A surface Ge atom (bonded to 3 Ge, and to C of the adsorbate; 0.5 Å below the adsorbate-free surface's top heavy atom) beside intact adsorbed hexafluorobutadiene on clean Ge(100)-p(2×2) surface with asymmetric dimers (coverage 0.78 per nm²) was studied in HSE06 ΔSCF on r2SCAN+rVV10 geometries (remark: its lab check passed, but had no case like this; a 3p hole stands in for the 3d one), where its Ge 3d5/2 core-level binding energy (CLBE, from the surface's pre-adsorption vacuum level, aligned to one measured peak) equals 34.23 eV and its Ge 3d5/2 binding energy shift relative to the substrate peak equals 0.41 eV.